First-principles data

At the HSE06+D3(BJ) level, Hg<sub>3</sub>Sb<sub>2</sub>BrCl (#1) (remark: doubtful: the cell and its end members may not have kept one structure) shows an alloy formation enthalpy from the P-1 parent compounds Hg<sub>3</sub>Sb<sub>2</sub>Br<sub>2</sub> and Hg<sub>3</sub>Sb<sub>2</sub>Cl<sub>2</sub> of 0.541 meV atom⁻¹.